First-principles data

Formula	Symmetry	System	Method	Remark	Result	experiment
ZnPbNP	P3m1	(11-20) surface, 3.8 Å film	rVV10	-	ionization energy 5.5 eV	-
wurtzite aluminum nitride	P63mc, no. 186	-	LDA	-	theoretical widest gap near the Fermi level 4.063 eV; theoretical gap between filled and empty levels 4.063 eV	band gap = 6.2 eV (wurtzite, 298 K)
ZnCdO2(11-20) surface	R3m, no. 160	8.3 Å film	MACE-MPA-0+D3(BJ) (machine-learned potential)	-	surface energy 0.9 J/m2	-
CaMgO4	P21/c	-	GGA-PBE	doubtful	mean electron mass 1.86 m_e	-
Ga4Se3S	P3m1	-	HSE	-	theoretical widest gap near the Fermi level 1.833 eV; theoretical gap between filled and empty levels 1.833 eV	-
Ag2Li3(110) surface	P4/mmm, no. 123	4.5 Å film	r²SCAN	-	work function 3.3 eV	-
MoSeTe	R3m, no. 160	2D sheet, 3 layers	LDA	doubtful	electron affinity 5.5 eV	-
WS2 (tungsten disulfide)	P63/mmc, no. 194	2D sheet, 1 layer	LDA (VWN)	-	hole mass (harmonic mean over directions) 0.418 m_e	-
Na2Li2TaNb3O12	R3	-	LDA	-	mean electron mass 1.24 m_e	-
r-Al2Ti(001) surface	-	6.0 Å film	EAM (force field)	-	surface energy 1.1 J/m2	-
B1 scandium nitride(001) surface	-	4.5 Å film	GGA-PBEsol	-	electron affinity 3.0 eV	-
NiPtGeSi(010) surface	Pmc21, no. 26	6.0 Å film	MACE-MPA-0 (machine-learned potential)	-	surface energy 1.5 J/m2	-
PtZnAs2(11-20) surface	R3m, no. 160	4.0 Å film	GGA-PBE	-	ionization energy 4.9 eV	-
AlInGaN3(100) surface	C2/m, no. 12	22.5 Å film	GGA-PBEsol	-	surface energy 2.2 J/m2	-
cubic potassium hexabromoplatinate(IV)	-	(111) face, 17.3 Å film	HSE06@PBE	-	electron affinity 4.8 eV	-
CoMoSi(100) surface	Pnma, no. 62	12.1 Å film	GGA-PBE	-	density of states within about 0.2 eV of the Fermi level 0.964 states/eV per atom	-